DFT results

Compound	Symmetry	Theory	Remark	Highest optical phonon frequency at Γ [cm^-1]
tetragonal CdZn₃O₄	I4̄2m	PBEsol	without LO-TO splitting	519
hexagonal Cr₄GeC₂As	P6̄m2	PET-OMat-S (machine-learned potential)	without LO-TO splitting	642
monoclinic PtNi₆Zn₂	C2/m	PBEsol	without LO-TO splitting	264
Ba2SrPd	Immm	PET-MAD-S 1.6 (machine-learned potential)	without LO-TO splitting	121